Q: What does DFT-HSE06 give for an O vacancy–N complex near the amorphous Al2O3/bixbyite In2O3(001) interface (d_int = 1.9 Å (in a-Al2O3, from interface #1)) (remark: one site in one model; the glass itself may hold the carrier; this method missed its lab check)?
A: The +2/+1 transition level above the VBM of bixbyite In2O3 is 1.75 eV and the +1/0 transition level above the VBM of bixbyite In2O3 is 2.22 eV.